First-principles data

With HSE06 on r2SCAN geometries, we obtain for the metal atom (of those within 4 Å) whose 1s level changes most at interstitial H (charge +1) in amorphous InGaZnO4 with a low mass density of 5.24 g cm⁻³ (remark: such values missed their lab check; a learned potential made the glass; some sites include a lasting rearrangement of the glass) a mean absolute ⁶⁷Zn quadrupolar coupling constant C_Q over 14 sites where that atom is Zn of 33.1 MHz, a min abs(C_Q) of ⁶⁷Zn over 14 sites where the atom is Zn of 13.3 MHz, a maximum magnitude of the ⁶⁷Zn quadrupolar coupling constant C_Q over 14 sites where that atom is Zn of 51.3 MHz, a spread (1 s.d.) in the absolute value of the nuclear quadrupole coupling constant C_Q of ⁶⁷Zn among 14 sites where the atom is zinc of 11.9 MHz, a size of the quadrupole coupling C_Q of ⁶⁷Zn (mean over the 4 sites where it's bonded to 3 O) of 49.1 MHz and a size of the quadrupole coupling C_Q of ⁶⁷Zn (mean over the 10 sites where it's bonded to 4 O) of 26.7 MHz.